Simulation summary

| compound | symmetry | case | theory | density of states within about 0.4 eV of the Fermi level [states/eV per atom] |
|---|---|---|---|---|
| ZrSnS3Te | P3m1 | - | PBE+D3(BJ) | 0.242 |
| NbS2 (niobium disulphide) | I4_1/a | - | DFT (PBE) | 0.370 |
| Ga4GeTe7 | P-3m1 | on the lattice of Sc4GeTe7 | DFT (LDA) | 0.441 |
| TaNb2N3 | C2/m | P = 5 GPa | DFT (LDA) | 0.384 |